{"compound": "tetragonal Au6Cu", "space_group": "P4/mmm, no. 123", "method": "r2SCAN+rVV10", "formation energy per atom [eV atom⁻¹]": 0.1}
{"compound": "tetragonal Rb2Ba2BiSb", "space_group": "P-4m2, no. 115", "method": "DFT (PBEsol)", "formation energy per atom [eV atom⁻¹]": -0.7}
{"compound": "TiRh2", "space_group": "P63/mmc", "method": "SevenNet-0 (machine-learned potential)", "formation energy per atom [eV atom⁻¹]": -0.7}
{"compound": "monoclinic GaAlSTe2", "space_group": "Cc, no. 9", "method": "MS2", "remark": "doubtful: it includes the strain energy of another functional's geometry", "formation energy per atom [eV atom⁻¹]": -0.6}
{"compound": "tetragonal Co2PtNi", "space_group": "I4/mmm, no. 139", "method": "PET-OMat-S (machine-learned potential)", "formation energy per atom [eV atom⁻¹]": -0.1}
{"compound": "tetragonal Hf4Ta3WSi4", "space_group": "I-42m, no. 121", "method": "r2SCAN meta-GGA", "formation energy per atom [eV atom⁻¹]": -0.7}
{"compound": "orthorhombic calcium trisulfide (CaS3)", "space_group": "Aea2, no. 41", "method": "vdW-DF3-opt2", "formation energy per atom [eV atom⁻¹]": -1.2}
{"compound": "monoclinic Sr4S2BrCl3", "space_group": "Cm, no. 8", "method": "DFT (PBEsol)", "formation energy per atom [eV atom⁻¹]": -2.3}
{"compound": "CaFe2As2", "space_group": "P-3m1", "method": "r2SCAN meta-GGA", "remark": "not the ground state", "formation energy per atom [eV atom⁻¹]": -0.5}
{"compound": "Sn4S7Te", "space_group": "R3m", "method": "HSE06 hybrid DFT", "formation energy per atom [eV atom⁻¹]": -0.4}
{"compound": "rhombohedral MgPSe3", "space_group": "R-3, no. 148", "method": "DFT-LDA", "formation energy per atom [eV atom⁻¹]": -0.6}
{"compound": "cubic MoSi", "space_group": "P213, no. 198", "method": "OFR2", "remark": "doubtful: it includes the strain energy of another functional's geometry", "formation energy per atom [eV atom⁻¹]": -0.3}
{"compound": "monoclinic Cu2HgIn2Se3S2", "space_group": "Cm, no. 8", "method": "BEEF-vdW", "formation energy per atom [eV atom⁻¹]": -0.4}
{"compound": "orthorhombic CdMg3S3Se", "space_group": "Pmm2, no. 25", "method": "WC", "formation energy per atom [eV atom⁻¹]": -1.2}
{"compound": "rhombohedral Mg2SiGeSe6", "space_group": "R3, no. 146", "method": "LAK", "remark": "doubtful: it includes the strain energy of another functional's geometry", "formation energy per atom [eV atom⁻¹]": -0.5}
{"compound": "orthorhombic Cu2In2B", "space_group": "Immm, no. 71", "method": "DFT (PBEsol)", "formation energy per atom [eV atom⁻¹]": 0.3}
{"compound": "rhombohedral NaSrTeI", "space_group": "R3m, no. 160", "method": "PET-OMAD-S (machine-learned potential)", "formation energy per atom [eV atom⁻¹]": -1.5}
{"compound": "rhombohedral Zr3TiS8", "space_group": "R-3m, no. 166", "method": "SevenNet-0 (machine-learned potential)", "formation energy per atom [eV atom⁻¹]": -1.4}
{"compound": "monoclinic LiScSTe", "space_group": "Cc, no. 9", "method": "SevenNet-l3i5 (machine-learned potential)", "formation energy per atom [eV atom⁻¹]": -1.3}
{"compound": "CaMg2Hg2", "space_group": "I4/mmm", "method": "AM05", "formation energy per atom [eV atom⁻¹]": -0.4}
{"compound": "Mg3HgSe4", "space_group": "P-43m", "method": "PET-OMAD-S (machine-learned potential)", "formation energy per atom [eV atom⁻¹]": -1.0}
{"compound": "In2CrN3", "space_group": "C2/m", "method": "optPBE-vdW", "formation energy per atom [eV atom⁻¹]": 0.1}
{"compound": "tetragonal MgY2ZrN4", "space_group": "I-42m, no. 121", "method": "MACE-MPA-0 (machine-learned potential)", "formation energy per atom [eV atom⁻¹]": -1.4}
{"compound": "hexagonal WNi2", "space_group": "P6/mmm, no. 191", "method": "RPA@r2SCAN", "formation energy per atom [eV atom⁻¹]": 0.0}